Task: estimate the PET-OMat result for FeVMoO7 (space group R3).
Answer: rise of pressure for each kelvin at fixed volume and 300 K by a learned potential 0.41 MPa/K

Task: estimate the hybrid DFT (HSE06) result for YS2 (yttrium disulfide) (space group P21/c).
Answer: formation energy -1.9 eV/atom